{"formula": "Ti3Ta3V2C4", "sg": "P3m1, trigonal", "case": "Hf at the Ta position (site 2 of 3), 1 in 12", "xc": "r2SCAN meta-GGA", "remark": "doubtful", "energy of substitution [eV]": -0.13}
{"formula": "RuCoGaSi", "sg": "F-43m, cubic", "case": "neutral Ru on the Co site, 32-atom cell", "xc": "r2SCAN meta-GGA", "average outward relaxation of the first-neighbor shell around the defect [angstrom]": 0.020, "largest displacement magnitude among host-lattice atoms [angstrom]": 0.032}
{"formula": "HfIrAl2", "sg": "Cmcm, orthorhombic", "case": "(010) surface, 4.8 Å film", "xc": "r2SCAN meta-GGA", "γ_surf [J/m2]": 2.06}
{"formula": "LuIrAl", "sg": "P-62m, hexagonal", "xc": "r2SCAN meta-GGA", "electronic density of states near the Fermi level (within about 0.4 eV) [states/eV per atom]": 0.563}